Computed values

Formula & Case & Theory & Remark & Result \\
\hline
the aqueous cleavage of the Ge-O bond of Ge(SiH3)3-OH (a cluster model of SiGe) by HCl & 3 further explicit waters, etchant at 1 mol/L, its parts already together, associative path & LC-ωPBE-D3(BJ)/SMD//B3LYP-D4 & this method missed its lab check; no saddle was found, so a constrained structure stands in for it & ΔG(isolated reactants → transition state 2) for cleavage of the Ge–O bond at 25 °C -7.0 kJ mol⁻¹ \\
the aqueous oxidation of the In-As bond of In(OH)2(H2O)-AsH2 (a cluster model of InAs) by H2O2 & 2 further explicit waters, etchant at 1 mol/L, multistep oxidation & ωB97M-V/SMD//B3LYP-D4 & this method missed its lab check; probably too high, as this functional overestimates saddles with a long O-O bond; includes the metal's uptake of water; the metal may hold too few waters & TS2 free energy at 25 °C referenced to infinitely separated reactants (As-O bond making, In-As and O-O bond breaking, H transfer) 115.8 kJ mol⁻¹ \\
aqueous cleavage of the Si-O bond of Si(OSi(OH)3)2(OH)-OSi(OH)3 (a cluster model of SiO2) by water (helped by H3PO4) & associative pathway, 3 additional explicit waters, etchant concentration 1 mol/L & ωB97M-V/C-PCM//B3LYP-D4 & this method missed its lab check; in ωB97M-V/SMD it lies below a neighboring minimum, so is no barrier from that side & TS2 free energy referenced to the free reactants (H-transfer step, T = 25 °C) 63.3 kJ mol⁻¹ \\
rupture of the Zr–O linkage of Zr(OH)$_{3}$–OSi(OH)$_{3}$ (a molecular model of zirconium silicate) on reaction with HCl in water & via initial addition of the incoming ligand to the metal, 1 M etchant as a preformed complex, 3 added explicit waters & ωB97M-V/C-PCM//B3LYP-D4 & this method missed its lab check; includes the metal's uptake of water; the metal may hold too few waters; forms with a further bridge, which can be much lower, were left out & relative Gibbs energy of TS2 (2 H transfers, 25 °C, separated reactants = 0) -66.5 kJ mol⁻¹ \\
Si(NH$_{2}$)$_{3}$-NH$_{2}$ + H$_{3}$O⁺ acid hydrolysis reaction in water (Si–N cleavage, silicon nitride cluster model) & associative pathway, 4 additional explicit waters, etchant concentration 1 mol/L & r2SCAN-D4/SMD//B3LYP-D4 & this method missed its lab check; in ωB97M-V/SMD it lies below a neighboring minimum, so is no barrier from that side & TS2 free energy referenced to the free reactants (H-transfer step, T = 25 °C) -36.9 kJ mol⁻¹; relative free energy of TS3 (2 H transfers, 25 °C, isolated reactants = 0) -35.2 kJ mol⁻¹ \\
the aqueous cleavage of the Si-O bond of Si(OH)2F-OSiH3 (a cluster model of SiO2) by HF2⁻ & 4 further explicit waters, etchant at 1 mol/L, associative path & LC-ωPBE-D3(BJ)/SMD//B3LYP-D4 & this method missed its lab check; in ωB97M-V/SMD it lies below a neighboring minimum, so is no barrier from that side & TS2 free energy referenced to the free reactants (H-transfer step, T = 25 °C) 32.5 kJ mol⁻¹ \\
cleavage of Si-O in Si(CH$_{2}$NH$_{2}$)(OH)$_{2}$-OSiH$_{3}$ by the HF/H$_{3}$O⁺ pair in water, Si(CH$_{2}$NH$_{2}$)(OH)$_{2}$-OSiH$_{3}$ being a cluster model of either a low-k film or a silane monolayer & 3 extra explicit H2O, [preassociated etchant] = 1 M, associative mechanism & LC-ωPBE-D3(BJ)/SMD//B3LYP-D4 & this method missed its lab check; in ωB97M-V/SMD it lies below a neighboring minimum, so is no barrier from that side & TS2 free energy referenced to the free reactants (H-transfer step, T = 25 °C) -41.1 kJ mol⁻¹ \\
the aqueous cleavage of the Si-N bond of Si(NH2)3-N(SiH3)2 (a cluster model of silicon nitride) by water (helped by acetic acid) & 3 further explicit waters, etchant at 1 mol/L, associative path & r2SCAN-D4/SMD//B3LYP-D4 & this method missed its lab check; in ωB97M-V/SMD it lies below a neighboring minimum, so is no barrier from that side & TS2 free energy referenced to the free reactants (H-transfer step, T = 25 °C) -16.7 kJ mol⁻¹ \\
In–P oxidation by H$_{2}$O$_{2}$(aq) in InP modeled as the InCl$_{2}$(H$_{2}$O)-PH$_{2}$ cluster & multistep oxidation in 1 M etchant with 3 extra explicit solvent waters & ωB97M-V/C-PCM//B3LYP-D4 & this method missed its lab check; includes the metal's uptake of water; the metal may hold too few waters & relative Gibbs energy of TS2 (In-O formation and H transfer, 25 °C, separated reactants = 0) 60.8 kJ mol⁻¹ \\
the aqueous cleavage of the Ga-O bond of GaCl2(H2O)-OGa(OH)2(H2O) (a cluster model of Ga2O3) by HF with H3O⁺ & 3 further explicit waters, etchant at 1 mol/L, its parts already together, a path on which the metal first binds the new group & LC-ωPBE-D3(BJ)/SMD//B3LYP-D4 & this method missed its lab check; no saddle was found, so a constrained structure stands in for it; includes the metal's uptake of water; the metal may hold too few waters; forms with a further bridge, which can be much lower, were left out & ΔG(isolated reactants → transition state 2) for cleavage of the Ga–O bond at 25 °C -14.9 kJ mol⁻¹ \\
wet-etch step in which the Ge-O bond of the SiGe oxide model Ge(OH)$_{3}$-OSiH$_{3}$ is acid-hydrolyzed with aqueous H$_{3}$O⁺ & no additional explicit waters, 1 M etchant, associative pathway & ωB97M-V/SMD//B3LYP-D4 & this method missed its lab check; the vibrations don't confirm a saddle; with so few waters the separated reactants lie too high, so the etchant seems too reactive & ΔG(isolated reactants → transition state 2) for cleavage of the Ge–O bond at 25 °C 45.9 kJ mol⁻¹ \\
reaction of aqueous HF plus H$_{3}$O⁺ that breaks the Zr–N bond in a ZrF$_{3}$-NHZr(OH)$_{3}$ cluster representing the oxidized surface of zirconium nitride & via initial addition of the incoming ligand to the metal, 1 M etchant as a preformed complex, 3 added explicit waters & ωB97M-V/SMD//B3LYP-D4 & this method missed its lab check; includes the metal's uptake of water; the metal may hold too few waters; forms with a further bridge, which can be much lower, were left out & ΔG(isolated reactants → transition state 2) for cleavage of the Zr–N bond at 25 °C -198.1 kJ mol⁻¹; G(product complex) − G(separated reactants) at 25 °C -313.4 kJ mol⁻¹ \\
the aqueous cleavage of the Si-Si bond of SiH3-SiH3 (a cluster model of silicon) by F⁻ & 6 further explicit waters, etchant at 1 mol/L, associative path & PBE0-D3(BJ)/SMD//B3LYP-D4 & this method missed its lab check; no saddle was found, so a constrained structure stands in for it & free energy of the Si–Si cleavage transition state TS2 at 25 °C relative to the reactants at infinite separation 93.3 kJ mol⁻¹; Gibbs free energy of TS3 (Si-O bond formation) relative to the separated reactants at 25 °C 93.0 kJ mol⁻¹ \\
the aqueous cleavage of the Y-O bond of Y(OH)F(H2O)-OY(OH)2(H2O) (a cluster model of Y2O3) by F⁻ & 3 further explicit waters, etchant at 1 mol/L, a path on which the metal first binds the new group & r2SCAN-D4/SMD//B3LYP-D4 & this method missed its lab check; in ωB97M-V/SMD it lies below a neighboring minimum, so is no barrier from that side; includes the metal's uptake of water; the metal may hold too few waters; forms with a further bridge, which can be much lower, were left out & ΔG(TS2, Y–O cleavage + H transfer) vs. separated reactants at 25 °C -61.1 kJ mol⁻¹ \\
aqueous-phase Si-C oxidation of SiF$_{3}$-CH$_{2}$SiH$_{3}$ (cluster model of either SiC or SiCO) by H$_{2}$O$_{2}$ & multistep oxidation in 1 M etchant with 3 extra explicit solvent waters & ωB97M-V/C-PCM//B3LYP-D4 & this method missed its lab check; probably too high, as this functional overestimates saddles with a long O-O bond & Gibbs energy of the second transition state relative to the separated reactants (Si-O forms, C-O forms, Si-C breaks, O-O breaks and H transfer, 25 °C) 137.8 kJ/mol \\